Hf3ZrO8 (P-4m2), neutral F interstitial, 48-atom cell, from the pure elements by PBEsol (remark: doubtful: it includes the strain energy of another functional's geometry) -> E_form 0.7 eV
SnGe3SeTe3 (P1), neutral Ge vacancy (site 3 of 3), under -1% of biaxial strain in the (001) plane (on the ordered crystal's own axes), 32-atom cell, from the pure elements by PET-MAD-S 1.6 (machine-learned potential) -> E_form 0.0 eV
hexagonal GaInSSe (P-6m2), neutral Se antisite on the S site, 32-site supercell, all Δμ = 0 relative to the elemental phases by PBE+D3(BJ) -> E_form 0.2 eV
trigonal Si2CGe (P3m1), neutral Ge-site vacancy, 36-site supercell, all Δμ = 0 relative to the elemental phases by PBEsol -> E_form -1.5 eV
tetragonal Mo2PbCaO8 (I-4), neutral H interstitial, 24-site supercell, all Δμ = 0 relative to the elemental phases by r²SCAN -> E_form 1.1 eV
trigonal Al2Ta3TiC2 (P3m1), neutral Ta-site vacancy (site 2 of 3), 32-site supercell, all Δμ = 0 relative to the elemental phases by LDA (remark: doubtful: it includes the strain energy of another functional's geometry) -> E_form 4.1 eV
hexagonal AlMg2B6 (P6/mmm), neutral B-site vacancy (site 1 of 2), 36-site supercell, all Δμ = 0 relative to the elemental phases by r²SCAN (remark: doubtful: it includes the strain energy of another functional's geometry) -> E_form 2.7 eV
orthorhombic MoWC (P21212), neutral C-site vacancy (next to 4 Mo and 2 W), 24-site supercell, all Δμ = 0 relative to the elemental phases by PET-MAD-S 1.6 (machine-learned potential) -> E_form 1.2 eV
monoclinic Nb6AsP5 (C2), neutral P-site vacancy (site 2 of 3), 36-site supercell, all Δμ = 0 relative to the elemental phases by r²SCAN (remark: doubtful: it includes the strain energy of another functional's geometry) -> E_form 4.4 eV
rhombohedral TaZrC2 (R-3m), neutral Zr-site vacancy, 28-site supercell, all Δμ = 0 relative to the elemental phases by PBE (remark: doubtful: it includes the strain energy of another functional's geometry) -> E_form 6.0 eV
tetragonal CuPdLa2Sb4 (P-4m2), neutral La antisite on the Pd site, 32-site supercell, all Δμ = 0 relative to the elemental phases by PET-OMAD-S (machine-learned potential) -> E_form 0.8 eV
hexagonal LaCl3, neutral O interstitial, 24-atom host supercell, La-rich regime by r2SCAN+rVV10 (remark: doubtful: it includes the strain energy of another functional's geometry) -> E_form 0.7 eV